At the GGA-PBEsol level, the (100) surface of γ''-Ni3Nb (I4/mmm) (5.5 Å film) shows an electronic DOS in a window of about ±0.2 eV centered on the Fermi energy of 1.209 states/eV per atom. At the DFT-LDA level, a (110)-oriented Heusler SnCo2Ti surface (Fm-3m) (film thickness 4.2 Å) shows an electronic DOS in a window of about ±0.2 eV centered on the Fermi energy of 1.044 states/eV per atom and a largest on-site spin moment of 0.000 μ_B. According to r²SCAN, a (001)-oriented Sn2AuSb2 surface (C2/c) (film thickness 13.0 Å) has an electronic DOS in a window of about ±0.2 eV centered on the Fermi energy of 0.363 states/eV per atom. At the LDA (VWN) level, VHfS4 (P2/m) shows an electronic DOS in a window of about ±0.2 eV centered on the Fermi energy of 0.559 states/eV per atom, a spin polarization ratio near the Fermi energy of 58.74 % and a largest on-site spin moment of 0.829 μ_B. According to GGA-PBEsol, a (10-10)-oriented ReNbSi surface (P-62m) (film thickness 17.9 Å) has an electronic DOS in a window of about ±0.2 eV centered on the Fermi energy of 0.570 states/eV per atom. At the r²SCAN+rVV10 level, a freestanding sheet of MoTaSe4 (Cm) (2-layer stack) shows an electronic DOS in a window of about ±0.2 eV centered on the Fermi energy of 0.521 states/eV per atom. At the r²SCAN level, Ta4N5 (I4/m) shows an electronic DOS in a window of about ±0.2 eV centered on the Fermi energy of 0.162 states/eV per atom. According to GGA-PBEsol, the (11-20) surface of HfMoN2 (P-6m2) (8.8 Å film) has an electronic DOS in a window of about ±0.2 eV centered on the Fermi energy of 0.444 states/eV per atom. According to GGA-PBE, the (100) surface of CoAuSi2 (Pmn21) (7.0 Å film) has an electronic DOS in a window of about ±0.2 eV centered on the Fermi energy of 0.575 states/eV per atom. According to vdW-DF, a freestanding sheet of YBr (P-3m1) (3-layer stack) has an electronic DOS in a window of about ±0.2 eV centered on the Fermi energy of 1.429 states/eV per atom. At the DFT-LDA level, CuAl (R-3m) shows an electronic DOS in a window of about ±0.2 eV centered on the Fermi energy of 0.305 states/eV per atom and an average Fermi velocity of 9.787 10⁵ m/s. According to r²SCAN, the (11-20) surface of CoPd (P-6m2) (8.0 Å film) has an electronic DOS in a window of about ±0.2 eV centered on the Fermi energy of 0.847 states/eV per atom, a spin polarization ratio near the Fermi energy of -72.43 % and a largest on-site spin moment of 2.234 μ_B. At the GGA-PBEsol level, a (11-20)-oriented CuNiSb2 surface (P-3m1) (film thickness 8.1 Å) shows an electronic DOS in a window of about ±0.2 eV centered on the Fermi energy of 0.450 states/eV per atom. According to GGA-PBE, RuO2 (P42/mnm) has an electronic DOS in a window of about ±0.2 eV centered on the Fermi energy of 0.556 states/eV per atom. At the GGA-PBEsol level, the (10-11) surface plane of gray antimony (Sb) (film thickness 14.4 Å) shows an electronic DOS in a window of about ±0.2 eV centered on the Fermi energy of 0.173 states/eV per atom. At the GGA-PBEsol level, a film with its surfaces parallel to the (0001) planes of Au3La (approx. thickness 7 Å, Li instead of the outermost La) shows an electronic DOS in a window of about ±0.2 eV centered on the Fermi energy of 0.370 states/eV per atom. According to GGA-PBE, a (010)-oriented ordered W0.75Mo0.25 surface (Immm) (film thickness 6.7 Å) has an electronic DOS in a window of about ±0.2 eV centered on the Fermi energy of 0.784 states/eV per atom. At the GGA-PBEsol level, CeNi2B2C (I4/mmm) shows an electronic DOS in a window of about ±0.2 eV centered on the Fermi energy of 0.976 states/eV per atom. At the RPBE level, a (110)-oriented AlHf3N surface (Cmcm) (film thickness 12.6 Å) shows an electronic DOS in a window of about ±0.2 eV centered on the Fermi energy of 0.714 states/eV per atom. According to GGA-PBEsol, a (100)-oriented CoLaSi surface (P4/nmm) (film thickness 6.0 Å) has an electronic DOS in a window of about ±0.2 eV centered on the Fermi energy of 0.884 states/eV per atom. At the GGA-PBE level, the (100) surface of FeB-type TiSi (Pnma) (9.8 Å film) shows an electronic DOS in a window of about ±0.2 eV centered on the Fermi energy of 0.573 states/eV per atom. At the r²SCAN level, a (100)-oriented WTa surface (C2/m) (film thickness 16.0 Å) shows an electronic DOS in a window of about ±0.2 eV centered on the Fermi energy of 0.783 states/eV per atom. According to GGA-PBE, a (110)-oriented PdNiSi surface (F-43m) (film thickness 3.9 Å) has an electronic DOS in a window of about ±0.2 eV centered on the Fermi energy of 0.473 states/eV per atom. According to GGA-PBEsol, the (110) surface of RhCuAl2 (P4/mmm) (8.4 Å film) has an electronic DOS in a window of about ±0.2 eV centered on the Fermi energy of 0.430 states/eV per atom.